Computed values

At the r²SCAN level, Y3Mg3IrPdCu (P-6, no. 174) shows a field gradient Vzz (Pd) of 5.93 ×10²¹ V/m², a field gradient's asymmetry (Pd) of 0.00, a quadrupole coupling size (Pd) of 94.6 MHz, a highest NQR line (Pd) of 28.4 MHz, a field gradient Vzz (Cu) of 0.97 ×10²¹ V/m² and a field gradient's asymmetry (Cu) of 0.00. At the r²SCAN level, Mg6CrN5 (P63/mcm, no. 193) shows a field gradient Vzz (Mg) of 1.74 ×10²¹ V/m², a field gradient's asymmetry (Mg) of 0.45, a quadrupole coupling size (Mg) of 8.36 MHz, a highest NQR line (Mg) of 2.42 MHz, a field gradient Vzz (Cr) of 8.48 ×10²¹ V/m² and a field gradient's asymmetry (Cr) of 0.77. According to r²SCAN, Hf2Pd4Cu3 (C2/m) has a field gradient Vzz (Hf) of 8.47 ×10²¹ V/m², a field gradient's asymmetry (Hf) of 0.30, a quadrupole coupling size (Hf) of 690 MHz and a highest NQR line (Hf) of 147 MHz. According to r²SCAN, ZnSnF4 (C2/c, no. 15) has a field gradient Vzz (Zn) of -3.40 ×10²¹ V/m², a field gradient's asymmetry (Zn) of 0.02, a quadrupole coupling size (Zn) of 10.0 MHz, a highest NQR line (Zn) of 3.01 MHz, a field gradient Vzz (Sn) of 6.72 ×10²¹ V/m² and a field gradient's asymmetry (Sn) of 0.61. At the r2SCAN+rVV10 level, AsIF8 (C2/c, no. 15) shows a field gradient Vzz (As) of 9.75 ×10²¹ V/m², a field gradient's asymmetry (As) of 0.24, a quadrupole coupling size (As) of 73.3 MHz, a highest NQR line (As) of 37.0 MHz, a field gradient Vzz (I) of -226 ×10²¹ V/m² and a field gradient's asymmetry (I) of 0.17. According to r2SCAN+U, AgCoPO4 (I-4, no. 82) has a field gradient Vzz (P) of -0.068 ×10²¹ V/m², a field gradient's asymmetry (P) of 0.00, a field gradient Vzz (O) of 8.60 ×10²¹ V/m², a field gradient's asymmetry (O) of 0.56, a quadrupole coupling size (O) of 5.32 MHz and a highest NQR line (O) of 1.51 MHz. At the r²SCAN level, KSb2(PO4)(SO4)2 (P-1, no. 2) shows a field gradient Vzz (K) of 1.00 ×10²¹ V/m², a field gradient's asymmetry (K) of 0.19, a quadrupole coupling size (K) of 1.46 MHz, a highest NQR line (K) of 0.733 MHz, a field gradient Vzz (P) of -0.26 ×10²¹ V/m² and a field gradient's asymmetry (P) of 0.35. According to r²SCAN, YNi3Zn2 (Cmmm, no. 65) has a field gradient Vzz (Y) of 9.63 ×10²¹ V/m², a field gradient's asymmetry (Y) of 0.45, a field gradient Vzz (Zn) of 6.74 ×10²¹ V/m², a field gradient's asymmetry (Zn) of 0.28, a quadrupole coupling size (Zn) of 19.9 MHz and a highest NQR line (Zn) of 5.87 MHz. At the r²SCAN level, LaPdGa2Ge (Imm2) shows a field gradient Vzz (La) of 1.85 ×10²¹ V/m², a field gradient's asymmetry (La) of 0.68, a quadrupole coupling size (La) of 9.24 MHz, a highest NQR line (La) of 1.88 MHz, a field gradient Vzz (Pd) of -5.07 ×10²¹ V/m² and a field gradient's asymmetry (Pd) of 0.37. According to r²SCAN, YSc2Cu (Pnma) has a field gradient Vzz (Y) of -4.55 ×10²¹ V/m², a field gradient's asymmetry (Y) of 0.45, a field gradient Vzz (Sc) of 1.92 ×10²¹ V/m², a field gradient's asymmetry (Sc) of 0.43, a quadrupole coupling size (Sc) of 10.2 MHz and a highest NQR line (Sc) of 2.14 MHz. At the r2SCAN+U level, CaMn2ZrO6 (R3, no. 146) shows a field gradient Vzz (Ca) of 2.54 ×10²¹ V/m², a field gradient's asymmetry (Ca) of 0.00, a quadrupole coupling size (Ca) of 2.50 MHz, a highest NQR line (Ca) of 0.536 MHz, a field gradient Vzz (Zr) of 9.96 ×10²¹ V/m² and a field gradient's asymmetry (Zr) of 0.00. At the r²SCAN level, AcO(NO3) (Pmmn, no. 59) shows a field gradient Vzz (Ac) of 25.3 ×10²¹ V/m², a field gradient's asymmetry (Ac) of 0.44, a field gradient Vzz (N) of -0.57 ×10²¹ V/m², a field gradient's asymmetry (N) of 0.39, a quadrupole coupling size (N) of 0.283 MHz and a highest NQR line (N) of 0.240 MHz.